Crystal, Space group, experimental value, Theory, Remark, Result
Zr2MnIr2RuAl2, P-4m2, -, HSE06, doubtful, E_form -0.9 eV/atom
TiTe2, P6_3mc, TiTe2 (P-3m1): density = 6.28 g/cm³, r2SCAN+rVV10, -, a-axis length 3.778 Å; c-axis lattice parameter 13.57 Å; mass per unit volume 6.000 g/cm3; average nearest-neighbor distance 2.769 Å
MnBi2FeO6, R-3, -, PBEsol, -, E_form -1.4 eV/atom
CoNi4Al5, P3m1, -, PBEsol+DMFT, -, long-time d-shell moment in the paramagnet (maximum over sites) 0.544 Bohr magnetons; largest instantaneous d-shell moment m_inst 1.508 Bohr magnetons; quasiparticle mass enhancement 1.587